DFT results

ωB97M-V/C-PCM//B3LYP-D4 run on aqueous oxidation of the Si-As bond of SiH2(OH)-AsH2 (a cluster model of arsenic-doped silicon) by H2O2, stepwise oxidative pathway, 1 M etchant, 3 added explicit waters (remark: this method missed its lab check) finished: effective activation Gibbs energy at 25 °C (maximum rise above the lowest preceding minimum, reactants included) = 102.6 kJ mol⁻¹, log10 of the pseudo-first-order Eyring rate constant per bond in s⁻¹ at 25 °C and 1 mol/L etchant = -5.2
HSE06 on r2SCAN geometries run on amorphous InGaZnO4 cooled from the melt at 3 K/ps, In atom (neighbours O at 2.06, 2.10, 2.11 and 2.13 Å; nearest metal Zn at 3.21 Å; 4.26 Å from the defect) at an O vacancy (charge +1; the missing O was bonded to 1 Ga and 2 Zn; nearest metals Ga at 1.5 Å, Zn at 2.0 Å, Zn at 2.0 Å, Ga at 2.9 Å and Ga at 3.0 Å) (remark: a learned potential made the glass; this form is never the stable one in HSE06) finished: s contribution to the local spin moment in the PAW sphere = 0.006 electrons, atomic p spin population (PAW sphere) = 0.002 electrons, spin-up minus spin-down d occupation in the atom's PAW sphere = 0.001 electrons